First-principles data

We ran HISS on substitutional palladium on the silicon site in beta-N4Si3 (overall spin moment 3 μB when the defect charge is -1, 2 μB when it is -2) (remark: the spin is unsure; from an extrapolated curve; such barriers missed their lab check, and real ones can be far lower) and found that its classical activation energy for hole capture at charge -2, from the CC diagram is 1.95 eV. When the reaction O-H* + Hf(NMe2)4 → O-Hf(NMe2)3* + HNMe2 (first ligand exchange) on AlN(10-10) with Al-OH and N-H surface groups, one on each top Al and N atom (periodic surface cell, 0.93 nm²) is calculated with rev-vdW-DF2//r²SCAN+rVV10 (remark: r2SCAN+rVV10 missed its lab check on barriers; no saddle was found; the barrier from the intact adsorbed state is unknown), the maximum uphill energy along the full pathway through desorption, from any state to any later one is 1.03 eV. When interstitial Pt in diamond cubic Si (Fd-3m) (charge +1, spin 1/2, about C2h symmetry, nucleus: Si with 4 Si at 2.32 to 2.36 Å, 2.32 Å from the atom with the most spin, mean of 2 alike) is calculated with DD-PBE0 on HSE06 geometries (remark: probably depends on the cell's size), the site spin magnetisation (Voronoi-cell integration) is 0.008 electrons. We ran rev-vdW-DF2 on dissociation of adsorbed CH3CHCHC into CH3CCHC* and H* on Al-terminated θ-CuAl2(001) (remark: not checked against measurements; the surface itself rearranges) and found that its reaction energy at infinite separation of the adsorbed species is 0.50 eV. When a polar o-phase (Pca21) HfO2 (011) film with 8 layers of metal ions and vacuum on both sides (polar axis c, with 1 × (O²⁻ added on the positive face and O²⁻ taken off on the negative face) per 37 Å² cell) is calculated with HSE06 on r²SCAN+rVV10 geometries (remark: not checked against measurements), the total energy of the corresponding bulk phase relative to the bulk m-phase (P21/c) is 72.4 meV per cation. When the formation of WF4 and HF from WF5 and a free H atom via gas-phase abstraction is calculated with transition-state theory with Eckart tunneling on PBE0-D3(BJ)//ωB97X-D3(BJ) (remark: not checked against measurements; spin-contaminated; strong spin-orbit coupling is left out), the base-10 logarithm of the limiting high-pressure rate constant k∞ in cm³ molecule⁻¹ s⁻¹ at 100 °C is -18.4, the base-10 logarithm of the limiting high-pressure rate constant k∞ in cm³ molecule⁻¹ s⁻¹ at 200 °C is -17.2, the base-10 logarithm of the limiting high-pressure rate constant k∞ in cm³ molecule⁻¹ s⁻¹ at 300 °C is -16.3 and the base-10 logarithm of the limiting high-pressure rate constant k∞ in cm³ molecule⁻¹ s⁻¹ at 400 °C is -15.7. We ran HSE06 on r²SCAN geometries on a Zn atom (bonded to 4 O at 1.86 to 2.10 Å) in non-crystalline InGaZnO4 formed by cooling at 3 kelvin per picosecond (pristine, quenched model 8) (remark: such values missed their lab check; a learned potential made the glass) and found that its C_Q (e²qQ/h) of ⁶⁷Zn is -32.1 MHz. When one rhenium atom on free-standing monolayer 1H-MoS2 with oxygen in place of one sulfur of the upper face is calculated with r²SCAN+rVV10 (remark: this method missed its lab check), the energy relative to bulk Re at its deepest site is 4.49 eV, the transition-state energy for passing through the sheet, relative to bulk Re is 7.69 eV, the relative energy of the deepest site (zero: adatom on pristine sheet) is -1.78 eV and the transition-state energy of through-layer migration, adatom on the pristine layer as reference is 1.43 eV.